Calculated properties

gaseous Cu(acac)(SMe2), name: (acetylacetonato)(dimethyl sulfide)copper by ωB97X-D3(BJ) => length of the shortest bond between central Cu and ligand O 1.973 Å, maximum Cu–O distance (central atom to ligand) 1.978 Å, Cu–S interatomic distance 2.170 Å, O–Cu–O angle 97 °, smallest ∠(O–Cu–S) 131 °, ∠(O–Cu–S)_max 132 °
gaseous Cu(hfac)(py), hfac: hexafluoroacetylacetonato, py: pyridine by PBE0-D3(BJ) => shortest Cu-O distance, centre to ligand 1.870 Å, longest Cu-O bond length, centre to ligand 2.192 Å, central-atom-to-ligand Cu-N distance 1.888 Å, intrinsic atomic orbital charge on the central Cu 0.67 e, Bader charge of the central Cu atom 0.69 e